Computed values

With GGA-PBEsol, we obtain for SrMgHf2O6 in I-42m (remark: doubtful: the cell and its end members may not have kept one structure) a SrHfO3–MgHfO3 mixing energy (I4/mcm endmembers as reference) of -23.55 meV per atom.